## cubic RbPbI₃
DFT (r2SCAN) results
ν_VRH: 0.308
longitudinal acoustic velocity (polycrystalline average): 2.450 km s⁻¹
polycrystalline transverse sound velocity: 1.291 km s⁻¹
Θ_D (elastic): 116.0 K